First-principles data

the aqueous equilibrium [Ru(H2O)6]³⁺ + C6H4N3⁻ ⇌ [Ru(C6H5N3)(OH)(H2O)4]²⁺ + H2O, ligand, in any protonation state: benzotriazole by r2SCAN-D4/SMD//B3LYP-D4 with no outer waters (remark: the same calculation in ωB97M-V/SMD missed its lab check; the method's mean absolute error on like measurements is 8.8 log units) → log10 of the binding constant at 25 °C 29.5